First-principles data

## B1 MgO, Nb_Mg defect, defect charge of +3
hybrid DFT (HSE06) results
direction-independent on-site spring constant k of niobium: 33.1 eV/Å²